DFT results

Within ωB97X-D3(BJ), gaseous GeCl3(OEt)⁺ (doublet, cation of: trichloro(ethoxy)germane) (remark: the ion is at best metastable) is found to have a largest Cl-Ge-O angle of 105 degrees. Within optB86b-vdW, a parallel bilayer of BN sliding from Ab Bc to Ab Ca stacking (at +2% biaxial strain, sites lettered from the bottom, anions in capitals) (remark: not checked against measurements; sensitive to the choice of valence shells) is found to have an interlayer binding energy of 23.66 meV/Å², a sliding barrier of 4.84 meV per unit cell, a sliding barrier per area of 0.852 meV/Å² and a peak interlayer shear stress of 287 MPa. the formation of AlCl* and N(CH₃)₂* from Al(N(CH₃)₂)Cl* on the RuAl(100) surface terminated by aluminum was studied in harmonic transition-state theory on rev-vdW-DF2 (remark: this method missed its lab check on barriers), where its log10 of the forward rate constant in s⁻¹ (200 °C) equals 2.3, its log10 of the forward rate constant in s⁻¹ (300 °C) equals 4.2, its log10 of the forward rate constant in s⁻¹ (400 °C) equals 5.6 and its log10 of the backward rate constant in s⁻¹ (300 °C, per site at unit coverages) equals 9.9. Within PBEsol, Cd on Mo's site in Mo (Im-3m) (remark: this method missed its lab check) is found to have an isotropic principal value of the elastic dipole (positive if it expands the crystal) of 5.0 eV.